HISS gives an O dangling bond (backed by two Al) with F in place of the O near the interface of amorphous Al2O3 on monolayer MoS2 (2.1 Å into the amorphous Al2O3 from interface 2) (remark: one site in one model; not checked against measurements) a passivation reaction energy (negative if exothermic) exchanging atoms with F2 molecules and O2 molecules (Fermi level at mid-gap of monolayer MoS2) of -3.30 eV.